Simulation summary

Calculations on the Sc-Zr-Au-Al compound ScZr₂Au₃Al₃ in Amm2 ((001) in-plane biaxial strain of +1%) with r2SCAN-L yield a density of states within about 0.2 eV of the Fermi energy of 0.436 states/eV per atom, an elastic strain energy of 2.032 meV per atom and an average in-plane stress (σ_xx + σ_yy)/2 (tensile > 0) of 1.842 GPa.